With PET-MAD-S 1.6 (machine-learned potential), we obtain for Pt4Mo in I4/m ((001) in-plane biaxial strain of -1.2%) a ΔE vs. the undeformed cell of 4.571 meV/atom and an avg. in-plane stress (+ = tension) of -4.044 GPa.
With PET-OMat-S (machine-learned potential), we obtain for Pt7Co6Fe in C2/m ((001) in-plane biaxial strain of +3%) a ΔE vs. the undeformed cell of 21.17 meV/atom and an avg. in-plane stress (+ = tension) of 8.143 GPa.
Calculations on Ta2NaKO6 in Amm2 ((001) in-plane biaxial strain of +1.5%) with PBEsol yield a ΔE vs. the undeformed cell of 6.412 meV/atom and an avg. in-plane stress (+ = tension) of 5.603 GPa.
Calculations on GaInAs2 in P3m1 (+2.4% biaxial strain parallel to (10-10), zero out-of-plane strain) with OFR2 yield a ΔE vs. the undeformed cell of 12.42 meV/atom and an avg. in-plane stress (+ = tension) of 3.325 GPa.
Calculations on Rh3Zr2Y2 in R-3m ((0001) in-plane biaxial strain of +0.5%) with PET-OMat-S (machine-learned potential) yield a ΔE vs. the undeformed cell of 0.480 meV/atom and an avg. in-plane stress (+ = tension) of 0.719 GPa.
Calculations on Ni8CoFe3 in Cmmm ((001) in-plane biaxial strain of +0.5%) with PET-OMat-S (machine-learned potential) yield a ΔE vs. the undeformed cell of 0.443 meV/atom and an avg. in-plane stress (+ = tension) of 1.251 GPa.
Calculations on Ni3CoTi4Si4 in Pm (-3% uniaxial strain parallel to [010]) with PET-OMat-S (machine-learned potential) yield a ΔE vs. the undeformed cell of 5.303 meV/atom and a longitudinal stress in uniaxial tension (+) or compression (−) of -4.250 GPa.
With MACE-MPA-0 (machine-learned potential), we obtain for 2H-CuScO2 in P6_3/mmc (+0.75% uniaxial strain parallel to [0001]) a ΔE vs. the undeformed cell of 0.623 meV/atom and a longitudinal stress in uniaxial tension (+) or compression (−) of 2.009 GPa.